DFT results

α-cristobalite SiO2(101) with 4.9 single silanols per nm², etch step (*O)2Si(OH)2 + HF(g) → (*O)SiF(OH)2 + *OH (HF breaking the Si-O back bond; once the site has reacted with 1 H2O), 1.63 nm² cell by HSE06-D3(BJ)//r2SCAN+rVV10 → computed initial thin-slab band gap including surface states 7.73 eV, highest occupied level of the slab relative to the vacuum level before reaction -9.36 eV, vacuum-aligned LUMO level of the starting slab -1.63 eV, computed E_gap (thin slab, incl. surface states, TS) 7.64 eV, computed Eg of the thin slab with adsorbed products, surface states included 7.48 eV
a-Si3N4 with coverages of 4.3 nm⁻² for F and 4.3 nm⁻² for NH, etch step (*N)3SiF + HF(g) + HF(g) → (*N)2SiF2 + *NH + HF(g) (HF breaking the Si-N back bond, with a second HF as the proton's relay), reacting Si: initial d(Si-F) = 1.58 Å, d(Si-N) = 1.73, 1.77, 1.80 Å, 1.80 Å bond broken, 1.16 nm² supercell by HSE06-D3(BJ)//r2SCAN+rVV10 (remark: one patch of a glass that a learned potential made; one site of one small amorphous model; the surface is metastable, as it has a lower form) → computed initial thin-slab band gap including surface states 4.96 eV, highest occupied level of the slab relative to the vacuum level before reaction -6.93 eV, vacuum-aligned LUMO level of the starting slab -1.96 eV, computed E_gap (thin slab, incl. surface states, TS) 4.89 eV
silicon (100) surface in the 2×1 reconstruction with one fluorine atom at each end of every dimer, etch step F2(g) → F (on a further Si and a further Si) + F (on a further Si), with the surface's Si-Si parted (the first reaction of F2 near the C-Si back bond of (*Si)CF3; once the site has reacted with 2 F2; C in place of the reacting Si atom), 1.18 nm² supercell by HSE06-D3(BJ)//r2SCAN+rVV10 (remark: its k-points omit Γ, so the gap may be too wide) → computed initial thin-slab band gap including surface states 2.06 eV, highest occupied level of the slab relative to the vacuum level before reaction -7.23 eV, vacuum-aligned LUMO level of the starting slab -5.17 eV, computed Eg of the thin slab with adsorbed products, surface states included 1.31 eV
clean (10-10) facet of GaN, etch step *NH2 + *NH → *N + NH3(g) (NH3 forming from NH2 and a neighbouring NH; once the site has reacted with 3 HCl), 0.99 nm² supercell by HSE06-D3(BJ)//r2SCAN+rVV10 (remark: the initial surface may have a lower form) → computed initial thin-slab band gap including surface states 2.99 eV, highest occupied level of the slab relative to the vacuum level before reaction -7.52 eV, vacuum-aligned LUMO level of the starting slab -4.53 eV
H-covered diamond(111), neutral Sn atom on C's site, 0.88 nm² surface cell by HSE06-D3(BJ)//r2SCAN+rVV10 (remark: includes a rearrangement of the surface; its k-points omit Γ, so the gap may be too wide) → computed gap of the thin slab with its surface states (with Sn in the top atomic layer) 3.01 eV, highest occupied level of the slab (with Sn in the top atomic layer, relative to vacuum) -3.67 eV, lowest unoccupied level of the slab (with Sn in the top atomic layer, relative to vacuum) -0.66 eV, computed gap of the thin slab with its surface states (with Sn in the second atomic layer) 3.28 eV, highest occupied level of the slab (with Sn in the second atomic layer, relative to vacuum) -3.86 eV, lowest unoccupied level of the slab (with Sn in the second atomic layer, relative to vacuum) -0.58 eV
bare Si0.5Ge0.5(100), with buckled dimers (p(2×2)), etch step CCl4(g) → CCl2 (near the surface, with no covalent bond to it) + Cl (on 1 Ge) + Cl (on 1 Si) (CCl4 breaking its C-Cl bond), 1.22 nm² cell by HSE06-D3(BJ)//r2SCAN+rVV10 (remark: its k-points omit Γ, so the gap may be too wide; one random arrangement of the alloy) → computed initial thin-slab band gap including surface states 0.92 eV, highest occupied level of the slab relative to the vacuum level before reaction -5.43 eV, vacuum-aligned LUMO level of the starting slab -4.51 eV, computed Eg of the thin slab with adsorbed products, surface states included 1.05 eV
SiC (4H polytype, (0001) surface, one OH on every top Si), etch step (*C)3Si(OH) + H2O(g) → (*C)2Si(OH)2 + *CH (H2O breaking the Si-C back bond), 0.98 nm² supercell by r2SCAN+rVV10 (remark: on the hexagonally stacked one of this polytype's two terraces) → computed initial thin-slab band gap including surface states 2.78 eV, computed Eg of the thin slab with adsorbed products, surface states included 2.73 eV
H-Ge(110) surface with each top Ge atom singly terminated, etch step (*Ge)(*GeH)2GeH + HF(g) + H2O(g) → (*Ge)(*GeH)2GeF + H2(g) + H2O(g) (HF replacing H, with H2O as the proton's relay), 1.36 nm² supercell by HSE06-D3(BJ)//r2SCAN+rVV10 (remark: its k-points omit Γ, so the gap may be too wide) → computed initial thin-slab band gap including surface states 2.47 eV, highest occupied level of the slab relative to the vacuum level before reaction -5.13 eV, vacuum-aligned LUMO level of the starting slab -2.66 eV, computed E_gap (thin slab, incl. surface states, TS) 2.31 eV, computed electronic gap of the thin product slab (surface states included, no gas-phase products present) 2.47 eV, top of the slab's occupied states relative to vacuum at the end of the step, with any evolved gas removed -5.36 eV
amorphous Si2N2O with 1.7 NH2, 3.4 OH and 3.4 NH per nm², etch step (*NH)(*O)SiF2 + HF(g) + HF(g) → (*O)SiF3···*NH2 + HF(g) (HF adding across the Si-N back bond, with a second HF as the proton's relay; once the site has reacted with 1 HF), at the Si that starts bonded to F at 1.58, F at 1.60, O at 1.62 and N at 1.68 Å, 1.18 nm² cell by HSE06-D3(BJ)//r2SCAN+rVV10 (remark: its edge-sharing tetrahedra may be unusually reactive; one patch of a glass that a learned potential made; one site of one small amorphous model; the surface is metastable, as it has a lower form) → computed electronic gap of the thin product slab (surface states included, no gas-phase products present) 5.24 eV, top of the slab's occupied states relative to vacuum at the end of the step, with any evolved gas removed -6.66 eV, vacuum-referenced energy of the slab's lowest unoccupied state after reaction and desorption of any volatile product -1.43 eV
clean (100) facet of MgO, etch step *OH + *OH → *O + H2O(g) (H2O forming from OH and a neighbouring OH; once the site has reacted with 2 HF), 1.41 nm² supercell by HSE06-D3(BJ)//r2SCAN+rVV10 (remark: the saddle covers only a later part of the step) → computed E_gap (thin slab, incl. surface states, TS) 4.90 eV
a-InGaZnO4 at a surface coverage of 6.9 OH/nm², reaction O-H* + BCl3 → O-BCl2* + HCl (first ligand exchange), 1.16 nm² surface cell by HSE06-D3(BJ)//r2SCAN+rVV10 (remark: one patch of a glass that a learned potential made) → computed band gap of the thin slab before the reaction step (surface states included) 3.01 eV, highest occupied level of the slab relative to the vacuum level before the reaction -6.69 eV, E_LUMO − E_vac of the slab before reaction -3.68 eV
bare (-111) surface of monoclinic ZrO2, etch step PF3(g) → F (on 1 Zr) + PF2 (on 1 O and 2 Zr) (PF3 breaking its P-F bond), 1.33 nm² supercell by HSE06-D3(BJ)//r2SCAN+rVV10 (remark: the saddle covers only a later part of the step) → computed E_gap (thin slab, incl. surface states, TS) 5.21 eV